First-principles data

Q: What does r2SCAN+D3(BJ) give for tin substituting for gallium in orthorhombic In$_3$GaSe$_4$ [Pmm2] (1 out of 4) (remark: doubtful)?
A: The substitution energy is 1.28 eV.

Task: estimate the HSE06 result for hafnium substituting for zirconium in tetragonal ZrMnFeP$_2$ [I-4m2] (1 out of 5).
Answer: substitution energy 0.27 eV